Computed values

Crystal, Space group, Case, Functional, Remark, E_f [eV]
Mg2YAu, No. 216, "neutral missing Y atom (v_Y), pure-element reservoirs, 32-atom supercell", r²SCAN, -, -0.58
Sc6Sb2As3Te, No. 12, "neutral Sc self-interstitial (Sc_i), pure-element reservoirs, 36-atom supercell", optB88-vdW, doubtful: it includes the strain energy of another functional's geometry, 3.05
In4Ga4As3Sb5, P1, "neutral Sb-on-Ga antisite (site 4 of 4), 32-atom cell, from the pure elements", WC, doubtful: it includes the strain energy of another functional's geometry, 1.57
Ta3TiVC5, No. 160, "neutral missing C atom (Va_C) (site 3 of 5), pure-element reservoirs, 40-atom supercell", PBEsol, -, 0.86
LaPt5Sb, No. 2, "neutral missing Sb atom (v_Sb), pure-element reservoirs, 42-atom supercell", r²SCAN, -, 2.86
Ta3WSe8, -, "neutral Ta vacancy (site 1 of 3) in a sheet, 36-atom cell, from the pure elements", r²SCAN, -, 5.09
PtNiAgAl3, P3m1, "neutral Ag interstitial, 24-atom cell, from the pure elements", PBEsol, doubtful: a label or description may not fit the structure that was computed, 1.57
CuMn2Ge2, No. 51, "neutral Cu self-interstitial (Cu_i), pure-element reservoirs, 30-atom supercell", r²SCAN, -, 0.18